At the r2SCAN+rVV10 level, a shorted capacitor of wurtzite AlN (0001) between Pd(111) electrodes (8 cation planes thick, fcc Pd strained to fit the film, abrupt single-domain model, at the interface that the polarization points toward) (remark: not checked against measurements) shows an areal density of contacts between aluminum in the film and palladium in the electrode of 28.0 per nm², a d_min(Al_film–Pd_electrode) of 2.43 Å and a mean contact distance d(Al_film–Pd_electrode) of 2.68 Å.